DFT results

compound, space group, system, method, remark, result
Zr₆AgIn, Pm3̄, -, HSE12, -, ν_H 0.237; polycrystalline longitudinal elastic wave velocity v_l 4.940 km/s; polycrystalline transverse sound velocity 2.900 km/s; Debye temperature (elastic) 342.1 K
MnBeZn₂O₄, I4̄2m, -, PBE0, -, computed band gap E_g 2.9 eV
stannite-type silver zinc tin sulfide, -, -, vdW-DF3-opt2, -, heat of formation -0.4 eV/atom
ordered AlP₀.₆Sb₀.₄, R3m, "ε_biax = -4.5% in the (101̄0) plane, all other strains zero", r²SCAN, -, energy relative to the unstrained structure 58.53 meV/atom; mean biaxial stress (tension positive) -9.342 GPa
Heusler YAu₂In, Fm3̄m, -, RPA@r2SCAN, -, heat of formation -0.7 eV/atom
YCuIn, P6₃/mmc, -, HSE06, -, D(E) averaged from about 0.2 eV below to about 0.2 eV above E_F 0.477 states/eV per atom; arithmetic mean of the Voigt and Reuss shear moduli 43.63 GPa; polycrystalline Young's modulus (Hill) 108.7 GPa; elastic stiffness constant C11 147.8 GPa; elastic stiffness constant C12 56.94 GPa; elastic stiffness constant C13 41.30 GPa
Zr2NiGe, P21/m, -, PBEsol, -, cell volume per atom 17 Å^3/atom
ordered GaP₀.₆As₀.₄, Cm, -, r²SCAN, -, cell volume per atom 21 Å^3/atom
half-Heusler CoNbSb, -, -, PBEsol+DMFT, -, maximum long-time d-shell magnetic moment in the paramagnetic phase 0.258 μ_B; max. d-shell μ_inst 1.763 μ_B; mass enhancement m*/m 1.234
Lu₄S₃O₄, Amm2, -, PBEsol, -, static dielectric constant κ 19
MoGe2C3, P3m1, -, PET-OMat-S (machine-learned potential), -, elastic stiffness constant C44 74.13 GPa; ν_H 0.278; polycrystalline longitudinal elastic wave velocity v_l 6.967 km/s; polycrystalline transverse sound velocity 3.866 km/s; Debye temperature (elastic) 552.6 K
NbPd2Al, P4/mmm, -, r2SCAN+SOC, -, computed band gap E_g 0.0 eV
ordered Na₁.₅Li₀.₅Se, P4̄m2, -, PBEsol, -, static dielectric constant κ 9
β-GaS, P63/mmc, +0.75% uniaxial strain along [0001], r2SCAN+D4, -, energy relative to the unstrained structure 0.324 meV/atom; uniaxial stress (tension positive) 0.340 GPa
Au4Zr2Se3S3, Cm, -, vdW-DF-cx, doubtful: the gap is so narrow that the bands may be crossed or inverted, computed band gap E_g 0.1 eV
Ta₄W₅, P3̄m1, -, EAM (force field), -, cell volume per atom 17 Å^3/atom